Computed values

When GaN(0001) with 75% of the surface Ga atoms terminated by OH and 25% by H2O, after adsorption of 1.9 HCl/nm² (1.05 nm² cell) is calculated with HSE06//r²SCAN+rVV10 (remark: a rebuilt layer, which a real surface needn't reach; the polar slab has an unscreened field; the starting surface has a lower form), the change in vacuum level on surface modification, aligned to the potential in the slab interior is 0.43 eV.